DFT results

HSEsol predicts that tetragonal GaCd2CuTe4 (I-4) has a formation energy from the elements of -0.5 eV per atom.

HSE06 hybrid DFT gives orthorhombic Pd3SrO6 (Cmmm) a formation energy from the elements of -0.9 eV per atom.

r2SCAN meta-GGA predicts that rhombohedral NpHo6O12 (R-3) has a formation energy from the elements of -3.8 eV per atom.

HSEsol predicts that cubic Sc2ZnS4 (Fd-3m) has a formation energy from the elements of -1.8 eV per atom.